[LAK ΔSCF on r2SCAN geometries] amorphous In-Zn-O with In:Zn = 1:1, O atom (of a hydroxyl; neighbours In at 2.08 Å (which has 5 O), In at 2.29 Å (6 O), In at 2.44 Å (6 O); H at 0.971 Å; 0.97 Å from the defect) at interstitial H (charge -1; as a hydroxyl; nearest metals In at 2.6 Å, In at 2.7 Å, In at 3.2 Å, In at 3.2 Å and In at 3.4 Å) (remark: a learned potential made the glass; it may ionize in a larger cell; metals trap two of the electrons, and in HSE06 such forms are almost never as stable as charge +1; without the cell's charged background, about 0.2 eV higher per unit of positive charge): O 1s XPS binding energy shift vs. the mean over O atoms in the defect-free film = 1.71 eV